Crystal & Space group & Method & Result & expt. \\
\hline
Al48 Ge11 O96 Si1 & C2/m, monoclinic & DFT (r2SCAN) & density 3.95 g/cm³; energy above competing phases 20 meV/atom; cohesive energy 6.13 eV/atom & - \\
Cu2 Ge1 S2 Se1 & Imm2, orthorhombic & r2SCAN+rVV10 & density 4.97 g/cm³; energy above competing phases 2 meV/atom; cohesive energy 3.91 eV/atom; states at Fermi level 0.01 per eV per atom & - \\
aluminum chromium ruthenium oxide (Al$_7$CrRu$_8$O$_{32}$) & P-1, triclinic & DFT (r2SCAN) & density 5.50 g/cm³; energy above competing phases 11 meV/atom; cohesive energy 5.48 eV/atom & - \\
silver iridium sulfide (AgIrS$_2$) & R-3m, rhombohedral & r2SCAN+rVV10 & density 7.81 g/cm³; energy above competing phases 29 meV/atom; cohesive energy 4.60 eV/atom & - \\
Ni-Zn-Ga compound Ni$_6$Zn$_5$Ga & P2/m, monoclinic & DFT (r2SCAN) & density 8.92 g/cm³; energy above competing phases -3 meV/atom; cohesive energy 3.46 eV/atom; states at Fermi level 0.29 per eV per atom & - \\
wolframite-type MnMoO$_4$ & - & r2SCAN+U & density 5.20 g/cm³; energy above competing phases -78 meV/atom & MnMoO4 (α, C2/m): density = 4.02 g/cm³ \\
AuSb & Pmma & r2SCAN+rVV10 & density 11.86 g/cm³; states at Fermi level 0.44 per eV per atom & - \\
Ba-Pd-Ga compound Ba$_2$PdGa & R3m, rhombohedral & optB86b-vdW & density 5.09 g/cm³; energy above competing phases 10 meV/atom; states at Fermi level 1.10 per eV per atom & - \\